Computed values

## Cr4S5 (space group Cmc21)
DFT (r2SCAN) results
maximum magnetic moment on an individual atom: 3.41 μB
magnetisation μ0M: 1.08 T
magnitude of the spin polarisation P at the Fermi energy: 98 %
FM stabilisation energy against the most favourable competing order: 19 meV per magnetic atom

## Ag4 Li1 Pd1 (space group C2/m)
DFT (r2SCAN) results
bulk modulus B: 96 GPa

## O4 Pb1 Zn2(110) (space group Imma)
DFT (r2SCAN) results
remark: may be polar
surface energy: 1.07 J m-2

## Cr1 Cu4 Se5 (space group P-3m1)
r2SCAN+rVV10 results
formation energy: -0.31 eV per atom

## Fe1 O4 Zn3 (space group Cmcm)
r2SCAN+U results
volume: 12.1 Å³ per atom

## Ag1 In1 N4 Si1 Sn2 (space group P2_1/c)
r2SCAN+rVV10 results
net spin moment: 0.00 Bohr magnetons per atom

## Ca1 N1 Ni1(102) (space group P4_2/mmc), spin-unpolarized
DFT (PBEsol) results
surface energy: 1.50 J m-2

## LuTaRu4Sn2 (space group P4/mmm)
DFT (r2SCAN) results
modulus of elasticity in shear: 102 GPa
Young's modulus E: 262 GPa

## Al2RuVO6 (space group P63/mmc)
r2SCAN+U results
formation energy: -2.42 eV per atom

## W2S5 (space group P1)
r2SCAN+rVV10 results
volumetric mass density: 6.35 g/cc
E_hull (compound itself excluded from the hull): 10 meV atom⁻¹
energy of cohesion: 5.37 eV per atom

## Cu5 Sb3 Th1 (space group Cmcm), compare: mixture
DFT-LDA results
V0 (LDA): 17.97 Å³ per atom
LDA formation energy: -0.137 eV per atom

## Fe4 O44 P11 Si5(-111) (space group P1)
r2SCAN+U results
remark: perhaps lowered by a distortion
surface energy: 1.10 J m-2